First-principles data

Crystal	Case	Method	Remark	Binding energy of the Mo 3d5/2 photoemission line (zero at the Fermi level, calibrated using one measured line) [eV]	Mo 3d5/2 CLS relative to the substrate component [eV]	Mo 3d5/2 BE shift from the substrate line (initial-state part only) [eV]	Final-state contribution to the Mo 3d5/2 core-level shift relative to the substrate peak [eV]
bare Mo(110)	surface Mo atom (bonded to 10 Mo, and to S of the adsorbate; level with the adsorbate-free surface's top heavy atom; one of 2 alike) beside reacted BuSH (split into C4H9S (on Mo) and H (on Mo)), coverage 0.89 per nm²	r²SCAN ΔSCF on r²SCAN+rVV10 geometries	its lab check passed, but had no case like this; other products may be lower	227.72	-0.18	-0.06	-0.12